Simulation summary

## diffusion of the pair of substitutional As and a vacancy on Si sites along the Σ7 (321)[-111] symmetric tilt grain boundary in diamond-cubic Si, charge 0
r2SCAN results
remark: not checked against measurements
segregation energy from the same defect in bulk Si (negative if bound): -2.44 eV